| crystal | symmetry | case | functional | remark | bulk modulus [GPa] |
|---|---|---|---|---|---|
| tetragonal Ca2LiPt4Ge3 | P-4m2 | - | MACE-MPA-0 (machine-learned potential) | - | 89 |
| Cd5Ir6Al | Immm | - | PET-OMat-S (machine-learned potential) | - | 160 |
| orthorhombic ordered In0.25Ga0.75P0.5Sb0.5 | Cmm2 | - | SG4 | - | 62 |
| orthorhombic Sr2BiI | Imma | - | SevenNet-0 (machine-learned potential) | - | 32 |
| trigonal Mg3Cd2ZnSe6 | P3m1 | - | MACE-MPA-0+D3(BJ) (machine-learned potential) | - | 49 |
| tetragonal PtNiAl2 | I-4m2 | - | DFT (r2SCAN) | - | 190 |
| tetragonal ordered In0.5Al0.5P0.5Sb0.5 | P-4m2 | at the lattice parameters of GaAlPSb | DFT (r2SCAN) | - | 96 |
| orthorhombic CoCu2Pt2Pd4 | Imm2 | - | PET-OMat-S (machine-learned potential) | - | 173 |
| orthorhombic Ag5Cu3 | Amm2 | - | EAM (force field) | - | 114 |
| rhombohedral Ca2AuO2Cl | R-3m | - | MACE-MPA-0+D3(BJ) (machine-learned potential) | - | 67 |
| LaCdPTe | R-3m | - | DFT (PBEsol) | - | 28 |
| hexagonal Ti4InP3 | P63/mmc | - | DFT (PBEsol) | - | 122 |
| trigonal Rh5Mn | P-3m1 | - | SevenNet-l3i5 (machine-learned potential) | - | 182 |
| tetragonal TaMnGa | I4mm | - | MACE-MPA-0 (machine-learned potential) | doubtful: it relaxed to a cell whose proportions differ from the given one's by over 8% | 127 |
| rhombohedral MgLa2SiO6 | R-3 | - | MACE-MPA-0 (machine-learned potential) | - | 170 |
| Al4MnPd5 | P4/mmm | - | DFT (PBEsol) | not the ground state | 167 |